Simulation summary

Calculations on In3O3N [R-3m] with HSE06 hybrid DFT yield a volume of 13.6 Å^3/atom.
With r2SCAN+rVV10, we obtain for SrInAlSe4 [P4/nbm, tetragonal] a volume of 28.3 Å^3/atom.
Calculations on CuIn3Sb2Te2 [Fmm2, orthorhombic] with HSE06+D3 yield a volume of 31.3 Å^3/atom.
With HSE06 hybrid DFT, we obtain for ordered Mg0.25Hg0.25Zn0.5Se [I-4, tetragonal] a calculated lowest direct bandgap of 1.92 eV and a calculated band gap including spin-orbit coupling of 1.79 eV.
Calculations on cobalt blue (CoAl2O4) with r2SCAN+U, with HSE06's ε∞ yield a maximum zone-center phonon frequency with LO-TO splitting of 832 cm^-1.
Calculations on Na5GaGe2 [P21/m] with r2SCAN meta-GGA yield a volume of 26.3 Å^3/atom.
Calculations on BaCdAsF [P4/nmm] with HSE06 with spin-orbit coupling where it matters, averaged at 300 K, over all directions yield a ⟨mh*⟩ (HSE06) of 0.56 m0.
Calculations on KLaSiO4 [Pnma, orthorhombic] with an estimate of Ce³⁺'s light (r2SCAN+U ΔSCF and a learned potential's force constants, scaled to measurement) yield an estimated Ce³⁺ 5d–4f photoluminescence (PL) energy of 2.80 eV.
Calculations on the (211) surface of InAsS4 [I-4] with r2SCAN+rVV10 yield a surface energy γ of 0.41 J m⁻².
Calculations on Co15Sn(CO3)16 [R-3, rhombohedral] with r2SCAN+U yield an E_f of -1.50 eV/atom.
In experiments on AgInTe2 (I-42d), the thermal conductivity is 1.55 W/(m K) (chalcopyrite). Calculations on chalcopyrite AgInTe2 (temperature: 300) with Boltzmann equation in PET-MAD, on a structure that the potential relaxed and DFT didn't yield an average lattice thermal conductivity at 300 K from the Boltzmann transport equation with a machine-learned potential of 1.79 W/(m K), a highest principal lattice thermal conductivity at 300 K from the Peierls–Boltzmann equation with a machine-learned force field of 1.82 W/(m K), a LTC in the most thermally resistive direction at 300 K from the phonon Boltzmann equation with MLIP force constants of 1.77 W/(m K), a lattice thermal conductivity anisotropy ratio κ_max/κ_min at 300 K (BTE, machine-learned potential) of 1.03, a direction-averaged LTC in the isotopically pure limit at 300 K (MLP-based phonon BTE) of 1.79 W/(m K) and an average phonon linewidth-to-frequency ratio at 300 K from the Boltzmann transport equation with a machine-learned interatomic potential of 5.68 %.
Calculations on TaSe4 [C2/c, monoclinic] with r2SCAN+rVV10 yield a ρ_calc of 6.86 g/cc, an energy relative to competing phases of 42 meV per atom, a cohesive energy of the solid of 4.40 eV/atom and a density of states at the Fermi level of 0.21 per eV per atom.